crystal & space group & system & theory & remark & electron work function [eV] \\
\hline
Sr3Al2Ge4(110) surface & C2/m & 11.8 Å film & r²SCAN+D3(BJ) & doubtful: the differences between the cells may be largely numerical noise or rounding & 3.1 \\
HfTi2VO8 & - & thin (001)-oriented layer, about 10 Å thick (on the ordered crystal's own axes), with S for the outermost O & HISS & doubtful: this k-mesh is coarse for a metal & 6.4 \\
RhCu5 & - & thin (010)-oriented layer, about 7 Å thick, with Ag for the outermost Cu & r2SCAN & - & 4.5 \\
Zr5In3 & - & thin (110)-oriented layer, about 8 Å thick ({101} on the underlying tetragonal axes), with Sn for the outermost In & HSE06 & - & 4.1 \\
Sc5AsSe5(100) surface & C2/m & 11.4 Å film & PBEsol & - & 3.8 \\
La2Sc2Ge2N(100) surface & I4/mmm & 4.4 Å film & PBEsol & - & 2.6 \\
CaRuCuSi2 & I-4m2 & (100) surface, 6.0 Å film & HSE03 & - & 4.0 \\
TiFe3Al2(110) surface & P4/mmm & 12.2 Å film & PBEsol & - & 4.7 \\
Ti3InN(100) surface & C2/m & 13.3 Å film & r²SCAN+SOC & - & 3.9 \\
CaPdGa2Ge(100) surface & I4mm & 6.2 Å film & r2SCAN & - & 4.0 \\
Y3CuAl3Si2(10-10) surface & P-62m & 5.9 Å film & PBEsol & - & 3.2 \\
Hf6In2N(0001) surface & P-3m1 & 10.2 Å film & PBEsol & - & 4.4 \\